HSE run on TlLuZr3S8 in No. 164 finished: calculated band gap = 1.98 eV
HSEsol run on BaCa2Sb2 in I4/mmm finished: calculated band gap = 0.45 eV
HSE run on NaAgI2 in No. 141 finished: calculated band gap = 2.99 eV
HSE run on K3O(NO3) in R3m finished: calculated band gap = 1.03 eV